First-principles data

We ran r²SCAN on Sn3GeSe8 (C2, no. 5) and found that its electron effective mass m* is 0.28 m_0.
When K2Ba2GaBO6 (Cm, no. 8) is calculated with r²SCAN, the electron effective mass m* is 0.62 m_0.
When MgZnGeSiP4 (I-4, no. 82) is calculated with PBEsol, the electron effective mass m* is 0.45 m_0.
We ran HSE06+D3(BJ) on In2Ga2SSe3 (R3m, no. 160) and found that its electron effective mass m* is 0.17 m_0.
When In3GaTe4 (indium gallium telluride) (R3m, no. 160) is calculated with HSE06+D3(BJ), the electron effective mass m* is 0.24 m_0.
We ran HSE06 on Hg3PbS4 (P-43m) and found that its electron effective mass m* is 0.42 m_0.
We ran PBEsol on NaBaAgSnS4 (I-4, no. 82) and found that its electron effective mass m* is 0.29 m_0.
When Mg2Zn3S4Se (Imm2, no. 44) is calculated with PBEsol, the electron effective mass m* is 0.18 m_0.
When K3NaAg2Te3 (potassium sodium silver telluride) (Amm2, no. 38) is calculated with r²SCAN+D4, the electron effective mass m* is 0.12 m_0.
When BSeF (P3m1, no. 156) is calculated with r²SCAN+rVV10 (remark: doubtful), the electron effective mass m* is 0.38 m_0.
When GdSiO (C2/m, no. 12) is calculated with HSE06 (remark: doubtful), the electron effective mass m* is 0.28 m_0.
When Sr3As2 (strontium arsenide) (P-3m1, no. 164) is calculated with WC (remark: doubtful: it relaxed to a cell whose proportions differ from the given one's by over 8%), the electron effective mass m* is 0.15 m_0.
We ran optB88-vdW on RbICl2 (P6_3/mmc, no. 194) and found that its electron effective mass m* is 0.94 m_0.
When Mg2SeTe (P4/mmm, no. 123) is calculated with PBEsol, the electron effective mass m* is 0.24 m_0.
When Ti2Si5C7 (R3m, no. 160) is calculated with r²SCAN, the electron effective mass m* is 0.51 m_0.
When SrPdO3 (strontium palladium oxide) (Cmcm, no. 63) is calculated with TASK (remark: doubtful), the electron effective mass m* is 1.50 m_0.